HSE06@PBE gives hexagonal ZnNaCO₃F in P6̄m2, #187 (at 2 GPa) a calculated smallest direct gap of 4.034 eV. MACE-MPA-0 (machine-learned potential) predicts that tetragonal SnNbSr₂O₆ in P4/mmm, #123 (remark: without LO-TO splitting) has a highest zone-center phonon frequency of 607 cm⁻¹. PBE predicts that cubic TlWRb₂F₆ in Fm3̄m, #225 has a density of states within about 0.2 eV of the Fermi level of 1.603 states/eV per atom. r2SCAN+D3(BJ) predicts that La2GeBr2 in R-3m has a bulk modulus of 25 GPa. LDA predicts that cubic HgSe₂ in Pa3̄, #205 has a density of states within about 0.4 eV of the Fermi level of 0.277 states/eV per atom. AM05 predicts that tetragonal Al₄Ba in I4/mmm, #139 (remark: without LO-TO splitting) has a highest zone-center phonon frequency of 351 cm⁻¹. PBEsol gives wurtzite aluminum antimonide a lowest optical phonon at the zone centre (negative if imaginary) of 44.15 cm⁻¹. HSE03 predicts that YGe2SbTe5 in P3m1 (on the lattice of ScGe2SbTe5) has a calculated band gap of 0.6 eV. GFN1-xTB (tight binding) predicts that monoclinic Al₂GaInP₄ in Cm, #8 has a volume of 23 Å³ per atom. PBE gives Li6NBr3 in I4/m (-4.5% uniaxial strain along [100]) a calculated band gap of 2.3 eV. PBE gives rhombohedral Nb₃Ta₅C₈ in R3m, #160 (+0.75% uniaxial strain along [0001]) a calculated band gap of 0.0 eV. SevenNet-0 (machine-learned potential) gives tetragonal InZnLa₆C₂ in P4/mmm, #123 a lowest optical phonon at the zone centre (negative if imaginary) of -43.07 cm⁻¹.